Within transition-state theory on r2SCAN+rVV10, the reaction O-[C3H9Si]* + Y(MeCp)3 → O-Y(MeCp)2* + [C3H9Si]MeCp (Y(MeCp)3 = tris(methylcyclopentadienyl)yttrium) at a full inhibitor layer of (dimethylamino)trimethylsilane (bound by SiMe3(NMe2) + H* → SiC3H9* + C2H7N; 2.5 per nm²) on OH-terminated amorphous HfO<sub>2</sub> (6.7 OH nm⁻²) (1.19 nm² cell, gas at 10 Pa) (remark: not checked against measurements; from a constrained structure, not a true saddle; one patch of a glass that a learned potential made; the final products' energy is unknown; with estimated vibrations) is found to have a log10 of the site-normalized net reaction rate in s⁻¹ at 150 °C, with competing channels neglected of -38.8, a log10 of the site-normalized net reaction rate in s⁻¹ at 250 °C, with competing channels neglected of -32.0 and a log10 of the site-normalized net reaction rate in s⁻¹ at 350 °C, with competing channels neglected of -27.4.